Simulation summary

LAK with a full core hole on r2SCAN geometries run on a-Ga-Zn-O (cation ratio Ga:Zn = 2:1), O atom (of a hydroxyl; neighbours Ga at 1.89 Å (which has 5 O), Zn at 1.95 Å (4 O); H at 0.968 Å; 0.97 Å from the defect) at interstitial H (charge +1; as a hydroxyl; nearest metals Zn at 2.4 Å, Ga at 2.4 Å, Ga at 2.6 Å, Zn at 2.6 Å and Ga at 2.8 Å), 1 eV broadening, energies calibrated against the measured ZnO peak (remark: such values missed their lab check; a learned potential made the glass; includes a lasting rearrangement of the glass) finished: rising-edge energy at 0.25 Mb in the O K-edge absorption spectrum = 534.07 eV, centroid energy of the O K-edge absorption spectrum between 528 and 548 eV = 539.56 eV, X-ray absorption peak energy E_p (O K edge, 1st of 2 peaks) = 537.1 eV, O K-edge XAS peak position (peak 2 of 2) = 543.0 eV